Calculated properties

r2SCAN predicts that the I$_{2}$ stacking fault on (0001) in elemental magnesium (Mg) (P6$_{3}$/mmc, #194) (remark: rough) has an excess volume per unit fault area, ΔV/A of 0.03 Å.